First-principles data

Al2InNP2 [Imm2], Ge substituting for In, 1 of 5 replaced by HSE06 → theoretical width of the largest electronic gap close to EF 1.286 eV, theoretical HOMO-LUMO gap 0.000 eV
Cd5ZnS6 (cadmium zinc sulfide) [Pm], neutral Cd vacancy defect (site 2 of 5), 24-atom simulation cell by HSE06 → theoretical width of the largest electronic gap close to EF 1.689 eV, theoretical HOMO-LUMO gap 0.000 eV, total magnetic moment per cell 2 μB, maximum local spin moment 0.341 μB